First-principles data

Calculations on the point defect N(i)^{×} in GeNTi3 in Cmcm, No. 63 (30-atom cell, from the pure elements) with HSE06 (remark: doubtful: it includes the strain energy of another functional's geometry) yield a formation energy of 0.21 eV.

Calculations on the O4RuZn (001) surface in P2/c, No. 13 (5.0 Å film) with PBEsol yield a workfunction of 5.57 eV.

Calculations on the CsCl-type ScZn (110) surface (11.7 Å film) with r²SCAN yield a workfunction of 3.94 eV.

With r2SCAN+rVV10, we obtain for a free-standing 2D crystal of zinc indium selenide (ZnIn2Se4) in P3m1, No. 156 (1 layer) (remark: doubtful) a workfunction of 6.52 eV.

With Stillinger-Weber (force field), we obtain for Cd2Hg2S3Se5Zn4 in Pm, No. 6 a Hill-averaged shear modulus GH of 29.47 GPa, a VRH Young's modulus of 77.10 GPa, a Γ-point frequency of the computational cell's topmost phonon branch of 421.4 cm^-1, an enthalpy of mixing ΔH_mix from the R3m end members CdHgZn2S4 and CdHgZn2Se4 of 10.31 meV per atom, a Poisson's ratio (Voigt–Reuss–Hill average) of 0.308 and a polycrystalline longitudinal sound velocity of 4.231 km s⁻¹.

With HSEsol, we obtain for the point defect V(Y)^{×} in CrMnO6Y2 in P21/c, No. 14 (40-atom cell) (remark: not the ground state; doubtful: the result may owe much to the strain of another method's geometry) a calculated max. energy gap near EF of 0.650 eV and a calculated E_gap (HOMO-LUMO) of 0.258 eV.

With r2SCAN+D3(BJ), we obtain for a sheet of ThOI2 in R3m (2 layers) a cleavage energy Ecl of 0.26 J/m².

Calculations on the Al3Ru2 (110) surface in I4/mmm, No. 139 (4.3 Å film) with r²SCAN yield an average DOS within approximately ±0.2 eV of the Fermi level of 0.811 states/eV per atom.

With r²SCAN, we obtain for FeIn2O4 in I41/amd, No. 141 an average DOS within approximately ±0.4 eV of the Fermi level of 0.417 states/eV per atom, a spin polarisation in the vicinity of the Fermi level of -93.48 % and a maximum local spin moment of 3.689 μ_B.

With r²SCAN, we obtain for the GeIKO6 (11-20) surface in P312, No. 149 (5.0 Å film) an ionization potential (IP) of 6.25 eV.

Calculations on the point defect Ru(Cu)^{×} in Co2CuRu in I-4m2, No. 119 (36-atom cell) with r²SCAN yield an average DOS within approximately ±0.4 eV of the Fermi level of 0.676 states/eV per atom, a spin polarisation in the vicinity of the Fermi level of -23.61 %, a total spin moment per cell of 48.92 μ_B and a maximum local spin moment of 2.103 μ_B.

Calculations on the point defect Ta(Zr) in GaPtZr4 in I422, No. 97 (1 in 16) with MACE-MPA-0 (machine-learned potential) yield a substitution energy of 0.69 eV.

Calculations on the point defect Se(Te)^{×} (site 2 of 2) in Pt5S5Se3Te2 in P3m1, No. 156 (45-atom cell) with r2SCAN+D3(BJ) yield a maximum host-atom displacement Δr_max of 0.085 angstrom.

With r²SCAN, we obtain for the point defect In(Au) in Au2Sr3 in R-3, No. 148 (1 in 12) a substitution energy of 0.95 eV.

Calculations on C substituting for N (next to 3 Ga and 1 Sc) in ScIn2Ga3N6 in P3m1 (1 in 24) with r2SCAN+D3(BJ)-ATM yield a total spin moment per cell of 1 μ_B and a maximum local spin moment of 0.519 μ_B.

Calculations on Zn4Cu3Ag in R-3m with SevenNet-0 (machine-learned potential) yield a polycrystalline shear wave velocity of 1.401 km s⁻¹ and a Debye temperature from elastic constants of 196.5 K.

Calculations on Cu4LaSc in P6/mmm, No. 191 with HSE06 yield an average DOS within approximately ±0.2 eV of the Fermi level of 0.571 states/eV per atom.

Calculations on the In2MgSr3 (110) surface in P4/mmm, No. 123 (8.6 Å film) with r²SCAN yield a workfunction of 3.12 eV.

With revTPSS, we obtain for the point defect V(Se)^{×} in S3SeSnTa in P3m1, No. 156 (24-atom cell, from the pure elements) (remark: doubtful: it includes the strain energy of another functional's geometry) a formation energy of 2.38 eV.

Calculations on BaSrIn4P4 in P2/m with PET-MAD-S 1.6 (machine-learned potential) yield a bulk elastic modulus of 53 GPa.

With TM, we obtain for a (100)-oriented surface of platinum monoboride (PtB) in I4/mmm, No. 139 (7.6 Å film) an average DOS within approximately ±0.2 eV of the Fermi level of 0.462 states/eV per atom.

Calculations on Ag4Hg2Sn2Se3S5 in P1 with B1WC yield a calculated E_gap of 0.78 eV.

Calculations on the FeNi2Pt (100) surface in I-4m2, No. 119 (5.4 Å film) with PET-OMat-S (machine-learned potential) yield an E_surf of 2.29 J/m².

Calculations on La4InCl5 in P-1 with r²SCAN yield an average DOS within approximately ±0.4 eV of the Fermi level of 0.504 states/eV per atom.